First-principles data

| Compound | Space group | System | Functional | Remark | Result |
|---|---|---|---|---|---|
| WPO5 | C2/c | - | DFT (PBEsol) | - | DOS within ~0.4 eV of EF 0.408 states/eV per atom |
| Bi2MnCa3O9 | P-3m1 | - | HSEsol | - | DOS within ~0.4 eV of EF 0.068 states/eV per atom; spin polarisation in the vicinity of the Fermi level 10.35 %; highest spin moment of any atom 3.017 Bohr magnetons |
| ZrTiN2 | C2 | - | HSEsol | - | DOS within ~0.4 eV of EF 0.331 states/eV per atom |
| Zn2Fe | I4/mmm | ↑↑ spin arrangement | r2SCAN meta-GGA | - | DOS within ~0.4 eV of EF 0.373 states/eV per atom; spin polarisation in the vicinity of the Fermi level -29.31 %; highest spin moment of any atom 2.772 Bohr magnetons |
| TiAl2N3 | Cmmm | - | r²SCAN-L | - | DOS within ~0.4 eV of EF 0.198 states/eV per atom |
| CuNiO2 | C2/m | spins up-up-down | LDA+U | - | DOS within ~0.4 eV of EF 0.371 states/eV per atom; spin polarisation in the vicinity of the Fermi level 7.79 %; highest spin moment of any atom 1.605 Bohr magnetons; magnetic energy difference E − E(FM start) 402.3 meV per Ni atom |
| NpAg3O4 | Fmmm | - | DFT (PBEsol) | doubtful | DOS within ~0.4 eV of EF 0.485 states/eV per atom; spin polarisation in the vicinity of the Fermi level 83.79 % |
| Ir2CaBa3O8 | P-3m1 | - | MS-B86bl | - | DOS within ~0.4 eV of EF 0.275 states/eV per atom; spin polarisation in the vicinity of the Fermi level 13.86 %; highest spin moment of any atom 0.446 Bohr magnetons |
| Zr8Co2N | C2/m | - | DFT (PBEsol) | doubtful: the average over energy may be far from the value at the Fermi level itself, and can even change the other way | DOS within ~0.4 eV of EF 0.929 states/eV per atom |
| Pb4Ni4Y3 | Immm | - | HISS | - | DOS within ~0.4 eV of EF 0.422 states/eV per atom |
| SnCu2SiP4 | Ama2 | - | DFT-LDA | doubtful: the average over energy may be far from the value at the Fermi level itself, and can even change the other way | DOS within ~0.4 eV of EF 0.336 states/eV per atom |
| SnCdPb2Te4 | Imma | Imma configuration, 46% heteroatomic pairs | BEEF-vdW | doubtful | DOS within ~0.4 eV of EF 0.150 states/eV per atom |